First-principles data

r2SCAN on HSE06 geometries run on monoclinic hafnium oxide, Os replacing Hf (Os(Hf)), charge -1, spin 1/2, about C1 symmetry, nucleus: O with 3 Hf at 2.13 to 2.24 Å and 1 Os at 2.21 Å, 2.21 Å from the atom with the most spin (remark: in a test radical the isotropic part was over 25% off the all-electron value) finished: Fermi contact hyperfine coupling a_iso of ¹⁷O = -7.59 MHz, ¹⁷O dipolar hyperfine coupling T (A∥ = a_iso + 2T) = -2.53 MHz
r2SCAN on HSE06 geometries run on alpha-alumina (space group R-3c), C replacing Al complexed with Si replacing Al (C(Al)–Si(Al)), charge -1, spin 1/2, about C1 symmetry, nucleus: O with 1 C at 1.41 Å and 2 Al at 1.83 to 2.10 Å, 1.41 Å from the atom with the most spin (remark: in a test radical the isotropic part was over 25% off the all-electron value) finished: Fermi contact hyperfine coupling a_iso of ¹⁷O = -27.9 MHz, ¹⁷O dipolar hyperfine coupling T (A∥ = a_iso + 2T) = -14.4 MHz
DD-PBE0 on HSE06 geometries run on baddeleyite (zirconia), Hf replacing Zr complexed with Mg replacing Zr (Hf(Zr)–Mg(Zr)), charge -1, spin 1/2, about C1 symmetry, nucleus: O with 2 Zr at 1.99 to 2.02 Å and 1 Mg at 2.14 Å, 2.77 Å from the atom with the most spin (remark: this charge is never the stable one) finished: Fermi contact hyperfine coupling a_iso of ¹⁷O = -3.79 MHz, ¹⁷O dipolar hyperfine coupling T (A∥ = a_iso + 2T) = -4.79 MHz, quadrupolar coupling constant χ of oxygen-17 = 1.09 MHz, integrated spin magnetization in the atom's Voronoi volume = 0.026 electrons